Simulation summary

Formula, System, Functional, Remark, Result
"fluorinated α-Al2O3(0001), with 15.3 F per nm²", "ligand transfer F* + Si(CH3)3(NMe2) → NMe2* + SiF(CH3)3, which hands NMe2 to a top Al atom (originally bonded to 3 O and 3 F), 1.37 nm² cell", r2SCAN+rVV10, not checked against measurements; a surface atom is also pulled from its site, "reaction energy (from the separated reactants to the adsorbed products, before desorption) 1.55 eV"
"clean NiSi(010) (Pnma setting, b the shortest axis)", "C atom (bonded to H, O and 2 C) of intact adsorbed iPrOH, adsorption density 0.89 nm⁻²", r2SCAN on r2SCAN+rVV10 geometries, "the thin slab distorts; the surface is metastable, as it has a lower form", "Bader charge of C (ground state) 0.33 e; Bader charge of C (with the core hole, counting its charge) -0.68 e; adsorbate's gain of Bader electrons with the core hole (which overstates the charge transfer) 0.46"
5-cation-layer free-standing (0001) slab of hexagonal wurtzite AlN (P63mc), "bare, faces named by its polarization as cut", r2SCAN+rVV10, "not checked against measurements; the film left that phase as it relaxed, and what it became depends on the search; the k-mesh can miss a band edge", ionisation energy (polarization's positive face) 5.48 eV; ionisation energy (polarization's negative face) 5.52 eV; electron affinity (polarization's positive face) 1.18 eV; electron affinity (polarization's negative face) 1.22 eV; computed band gap (counting any surface states) 4.3 eV
"Si(001)-(2×1):H with one Sn atom immediately below the reaction site, which is itself not part of the H coverage", "reaction SiH2Cl2(g) → SiH2Cl* + Cl* (dissociative adsorption) at the two atoms of one dimer (bare Si and bare Si), 2.36 nm² simulation cell", RPBE//r2SCAN+rVV10, r2SCAN+rVV10 missed its lab check on barriers, activation barrier (from the adsorbed state) 0.10 eV; transition-state energy (relative to the separated reactants) 0.21 eV; reverse barrier 1.81 eV; overall barrier (largest rise from any state to a later one) 0.21 eV